Compound, Symmetry, Method, Remark, Excess enthalpy over a mechanical mixture of P-3m1 MgCl2 and P-3m1 CaCl2 [meV/atom]
monoclinic Ca3MgCl8, "C2/m, #12", PBE+D3, doubtful: it includes the strain energy of another functional's geometry, 15.43